Calculated properties

We ran HSE06 on HfTi₂W₂N₅ (hafnium titanium tungsten nitride) (R3m) (remark: doubtful: it includes the strain energy of another functional's geometry) and found that its formation energy is -1.0 eV per atom. When Sn₃Ge (tin germanide) (I4̄2d) is calculated with r²SCAN+rVV10 (remark: doubtful: it includes the strain energy of another functional's geometry), the formation energy is 0.1 eV per atom. We ran WC on the La-Au compound La₃Au₂ (I4/mmm) (remark: doubtful: it includes the strain energy of another functional's geometry) and found that its formation energy is -0.6 eV per atom. When the Nb-Co-Al compound Nb₂CoAl₄ (Cm) (spins ferromagnetic) is calculated with r²SCAN+rVV10 (remark: doubtful: it includes the strain energy of another functional's geometry), the formation energy is -0.3 eV per atom.